Computed values

1. In-Ga-Zn oxide (amorphous, 5:1:6 metal atomic ratio), O atom (bonded to 2 In and 2 Zn; 2.90 Å from the defect) at interstitial H (charge +1; as a hydroxyl; nearest metals Zn at 2.2 Å, In at 2.5 Å, Zn at 2.5 Å, In at 2.5 Å and In at 2.6 Å): LAK on r2SCAN geometries (remark: such values missed their lab check; a learned potential made the glass) ¹⁷O NMR quadrupolar coupling parameter C_Q 1.94 MHz
2. amorphous In-Ga-O with In:Ga = 1:2, O atom (bonded to 3 In; 3.52 Å from the defect) at interstitial H (charge -1; as a hydroxyl; nearest metals Ga at 2.5 Å, In at 2.6 Å, Ga at 2.8 Å, In at 2.9 Å and Ga at 2.9 Å): LAK on r2SCAN geometries (remark: such values missed their lab check; a learned potential made the glass; metals trap two of the electrons, and in HSE06 such forms are almost never as stable as charge +1; includes a lasting rearrangement of the glass; the sign means little, as η is near 1) ¹⁷O NMR quadrupolar coupling parameter C_Q 4.50 MHz
3. amorphous Ga-Zn-O with Ga:Zn = 1:2, O atom (bonded to 1 Ga and 3 Zn; 2.95 Å from the defect) at an O vacancy (charge 0; the missing O was bonded to 2 Ga and 1 Zn; nearest metals Zn at 1.5 Å, Ga at 1.9 Å, Ga at 2.4 Å, Zn at 3.2 Å and Zn at 3.4 Å): LAK on r2SCAN geometries (remark: such values missed their lab check; a learned potential made the glass) ¹⁷O NMR quadrupolar coupling parameter C_Q -2.50 MHz
4. In-Ga-Zn oxide (amorphous, 1:4:1 metal atomic ratio), O atom (bonded to 1 In, 1 Ga and 1 Zn at 1.86 to 2.06 Å), defect-free, quenched sample 7: HSE06 on r2SCAN geometries (remark: such values missed their lab check; a learned potential made the glass; the sign means little, as η is near 1) ¹⁷O NMR quadrupolar coupling parameter C_Q 4.07 MHz
5. amorphous Ga-Zn-O with Ga:Zn = 2:1, O atom (bonded to 3 Ga at 1.86 to 1.94 Å), defect-free, quenched sample 3: HSE06 on r2SCAN geometries (remark: such values missed their lab check; a learned potential made the glass) ¹⁷O NMR quadrupolar coupling parameter C_Q 6.59 MHz
6. amorphous In-Ga-Zn oxide (In:Ga:Zn = 5:1:3), O atom (bonded to 4 In at 2.14 to 2.38 Å), defect-free, quenched sample 5: HSE06 on r2SCAN geometries (remark: such values missed their lab check; a learned potential made the glass) ¹⁷O NMR quadrupolar coupling parameter C_Q 1.61 MHz
7. amorphous In-Zn oxide (In:Zn = 5:1), O atom (bonded to 2 In and 2 Zn at 1.91 to 2.22 Å), defect-free, quenched sample 6: HSE06 on r2SCAN geometries (remark: such values missed their lab check; a learned potential made the glass) ¹⁷O NMR quadrupolar coupling parameter C_Q -2.34 MHz
8. amorphous Ga-Zn oxide (Ga:Zn = 1:5), O atom (bonded to 4 Zn; 3.96 Å from the defect) at an O vacancy (charge 0; the missing O was bonded to 2 Ga and 1 Zn; nearest metals Ga at 1.3 Å, Ga at 1.5 Å, Zn at 2.6 Å, Zn at 3.1 Å and Zn at 3.1 Å): HSE06 on r2SCAN geometries (remark: such values missed their lab check; a learned potential made the glass) ¹⁷O NMR quadrupolar coupling parameter C_Q 1.32 MHz